When Mg4NiPt (I422) (spin-orbit: if heavy) is calculated with the Boltzmann equation for a metal (r2SCAN, scaled by Ziman's formula, with PBEsol's spin-orbit correction), the r2SCAN Ziman electron-phonon resistivity at 77 K, SOC-corrected where applicable is 2.01 micro-ohm cm.
We ran r2SCAN meta-GGA on Na$_{4}$Eu(CN$_{2}$)$_{3}$ (Im-3m, no. 229) (remark: the magnetic order is undecided) and found that its total magnetic moment per atom is 0.50 Bohr magnetons per atom.